Simulation summary

ordered Hf0.5Zr0.5S2 in C2/m, 2D sheet, 2-layer slab by rVV10 -> ionization energy 6.5 eV
ordered Hg0.5Zn0.5Te in Pmn2_1, (100) face, 4.4 Å thick film by DFT (LDA) -> ionization energy 5.4 eV
B5As3Sb2 in C2, (100) face, 11.7 Å thick film by TM -> ionization energy 5.3 eV
Ta2MoSi2 in P4/mbm, (100) face, 6.5 Å thick film by N12 -> ionization energy 4.2 eV
K3In2Br5 in I4/mmm, (110) face, 9.8 Å thick film by HSEsol -> ionization energy 5.1 eV
Ge6SnSe8 in R-3, 2D sheet, 2-layer slab by rVV10 -> ionization energy 5.5 eV
YHSe2, neutral Se vacancy (VSe) (3-fold site) in a sheet, 32-site supercell by DFT (r2SCAN) (remark: doubtful) -> ionization energy 6.4 eV
ordered MgS0.5Te0.5 in R3m, (11-20) face, 10.6 Å thick film by hybrid DFT (HSE06) -> ionization energy 6.1 eV